Formula & Symmetry & Case & Theory & Remark & Result \\
\hline
La2Zr2O5Te2 & I4/mmm & (101) surface, 4.1 Å film & N12 & - & CBM depth below vacuum 3.15 eV \\
Mo$_3$Cu & Pm-3n & - & r²SCAN & - & density 9.961 g cm⁻³; average nearest-neighbor distance 2.519 angstrom; lattice parameter a 4.893 angstrom; mean Cu–neighbor distance (12 nearest neighbors) 2.735 angstrom \\
Mg3CdZn4O8 & P3m1 & neutral Zn vacancy (site 1 of 4), 48-atom cell & r²SCAN & - & average outward displacement of the defect's nearest neighbors 0.266 angstrom; largest atomic shift in the host crystal 0.273 angstrom \\
CaLa$_{13}$Zr$_2$ & Amm2 & middle pair & GGA-PBEsol & doubtful & energy change ΔE on forming the pair from isolated defects 0.058 eV \\
Mg$_2$Cd$_3$S$_5$ & Imm2 & neutral sulfur vacancy ($\mathrm{V_{S}}$) (next to 3 Cd and 1 Mg), 30-site supercell & HSE & - & theoretical max. energy gap near E$_F$ 2.747 eV; theoretical highest occupied to lowest unoccupied eigenvalue gap 2.747 eV \\
Ca$_2$N$_2$I & C2/c & - & r²SCAN & - & shortest interatomic distance d$_{min}$ 1.325 angstrom \\
AuAsO$_4$ & I-4 & - & r²SCAN & - & C$_{44}$ 30.76 GPa; Poisson's ratio from the Hill-averaged bulk and shear moduli 0.242; polycrystalline longitudinal sound velocity 3.927 km s⁻¹; polycrystalline transverse sound velocity 2.291 km s⁻¹; Debye temperature (elastic) 316.7 K \\
TlIn7Te4 & Cm & - & DFT-LDA & doubtful: it includes the strain energy of another functional's geometry & formation energy from the elements -0.19 eV atom⁻¹ \\
TaSi$_2$ (tantalum disilicide) & P3$_1$12 & substitutional titanium impurity at the tantalum site ($\mathrm{Ti_{Ta}}$), 1 of 9 replaced & PET-MAD-S 1.6 (machine-learned potential) & - & substitution energy E$_{sub}$ -0.31 eV \\
Ti$_4$AlSnC$_2$ (11-20) & P-6m2 & 4.6 Å thick film & HSE & - & average DOS within approximately ±0.2 eV of the Fermi level 0.526 states/eV per atom \\
BaPd$_3$Ge & Imma & neutral palladium vacancy ($\mathrm{V_{Pd}}$) (site 2 of 2), 30-atom supercell, elemental reference states & GGA-PBEsol & - & defect formation enthalpy ΔH$_f$ 1.08 eV \\
Ca$_3$AuSn$_3$Ge$_2$ (10-10) & P-62m & 19.6 Å thick film & r²SCAN & - & average DOS within approximately ±0.2 eV of the Fermi level 0.350 states/eV per atom \\
Fe6Ge2P & P-62m & - & r²SCAN & - & average DOS within approximately ±0.4 eV of the Fermi level 0.618 states/eV per atom; spin polarisation in the vicinity of the Fermi level -53.18 %; largest on-site spin moment 2.499 Bohr magnetons \\
WSTe & - & neutral S-on-W antisite (6-fold site) in a sheet, 36-atom cell & r²SCAN-L & - & CBM depth below vacuum 4.17 eV \\
Pt$_4$Au & - & film, in (101) orientation,, ≈10-Å-thick layer, film plane {531} in the underlying cubic frame & HSE & - & average DOS within approximately ±0.2 eV of the Fermi level 0.936 states/eV per atom \\
HfCu8In3 & P3m1 & - & r²SCAN & - & lattice parameter a 4.963 angstrom; unit-cell parameter c 8.187 angstrom \\